First-principles data

## CaNi2AlO6 in C2
r2SCAN+rVV10 results
theoretical bandgap energy: 0.58 eV

## LaCuS2 in Pa-3
HSE results
theoretical bandgap energy: 2.82 eV